## SmPaO4 (space group I4_1/amd)
r2SCAN meta-GGA results
volume: 13 Å3/atom

## Zn2GaAl3O8 (space group R-3m)
DD-r2SCANH with spin-orbit coupling results
DD-r²SCANH direct–fundamental gap difference Eg,dir − Eg: 0.00 eV

## AlN, doped with 10^16 cm⁻³ Mg, grown at 960 °C with anion share 1
VASP (PBEsol) results
EA − EV: 0.253 eV

## RbNaPd4P4 (space group Pmc2_1)
r2SCAN meta-GGA results
magnetic moment: 0.0 Bohr magnetons per atom

## LiZn(CO3)(OH) (space group Pmn2_1)
r2SCAN meta-GGA results
magnetic moment: 0.0 Bohr magnetons per atom

## BaAlGeH (space group P3m1)
HSE06 hybrid DFT results
calculated energy gap: 1.2 eV

## BaSrHgTe3 (space group Pnma)
r2SCAN+rVV10 results
formation enthalpy: -1.4 eV atom⁻¹

## Rh7Ir2Au(0 0 1) surface (space group P4/mmm)
learned potential, on a structure that it relaxed and DFT didn't results
E_ads(N) from an ML potential on its own relaxed geometry without DFT relaxation: 0.88 eV
E_ads(O) from an ML potential on its own relaxed geometry without DFT relaxation: 1.55 eV
MLIP-predicted adsorption energy difference (N minus O) at the MLIP-optimized geometry without DFT reoptimization: -0.67 eV